{"compound": "polar orthorhombic (Pca21) ZrO2 with Sc on 6.25% of the cation sites and Nb on 6.25% of the cation sites", "system": "stress-free, one quasi-random Zr28Sc2Nb2O64 cell, single domain, axis 1 the long one and 3 along the polarization as counted from fluorite", "method": "r²SCAN+rVV10", "clamped-ion piezoelectric stress constant e33 [C/m2]": 0.66, "e33 − e33^(0), with e33^(0) the clamped-ion term [C/m2]": -2.33, "clamped-ion C33 [GPa]": 424}
{"compound": "Pca2₁ HfO2 with 6.25% Y on cation sites, compensated by vacancies on 1.56% of O sites", "system": "(001) film at -2% biaxial strain, one quasi-random Hf30Y2O63 cell, single domain, axis 1 the long one and 3 along the polarization as counted from fluorite", "method": "r²SCAN+rVV10", "clamped-ion piezoelectric stress constant e33 [C/m2]": 0.62, "e33 − e33^(0), with e33^(0) the clamped-ion term [C/m2]": -1.46, "clamped-ion C33 [GPa]": 464}
{"compound": "Pca2₁ Hf0.5Zr0.5O2 with 6.25% Gd on cation sites, compensated by vacancies on 1.56% of O sites", "system": "(001) film at -3% biaxial strain, one quasi-random Hf15Zr15Gd2O63 cell, single domain, axis 1 the long one and 3 along the polarization as counted from fluorite", "method": "r²SCAN+rVV10", "remark": "functionals disagree widely", "clamped-ion piezoelectric stress constant e33 [C/m2]": 0.66, "e33 − e33^(0), with e33^(0) the clamped-ion term [C/m2]": -1.48}
{"compound": "wurtzite ZnO with 25% Be on the cation sublattice", "system": "(0001) film at -2% biaxial strain, one quasi-random Zn36Be12O48 cell, single domain", "method": "r²SCAN+rVV10", "remark": "linear only in small strains", "clamped-ion piezoelectric stress constant e33 [C/m2]": -0.70, "e33 − e33^(0), with e33^(0) the clamped-ion term [C/m2]": 1.30, "clamped-ion C33 [GPa]": 384}